Calculated properties

[GGA-PBEsol] Ta13W3 in Amm2: density of states within about 0.4 eV of the Fermi level = 1.120 states/eV per atom
[r²SCANh] ordered Ga0.6Al0.4As in Cm, In_{Ga} (site 2 of 2), 1 in 9: theoretical widest gap near the Fermi level = 1.912 eV, theoretical gap between filled and empty levels = 1.912 eV; vs measured: Ga0.6Al0.4As (alloy, F-43m): band gap 1.92 eV (film, 296 K, band-edge photoluminescence peak energy, composition by AES)
[HSE] Cs2CrHg2Br4 in I4/mmm, Cd_{Hg}, 1 in 8: theoretical widest gap near the Fermi level = 1.982 eV, theoretical gap between filled and empty levels = 1.982 eV, net spin moment of the cell = 16 μB, largest spin moment on one atom = 3.676 μB
[r²SCAN] Ce2AuP2O in C2/m: net moment = 0.32 μB/atom